DFT results

* substitutional Al on the Ru site at the Σ5(210)[001] symmetric tilt grain boundary of CsCl-type RuAl, solute coverage of 0.84 nm⁻²: r²SCAN (remark: not checked against measurements) segregation energy from the same sort of site in bulk RuAl (negative if bound) at the most stable site -1.61 eV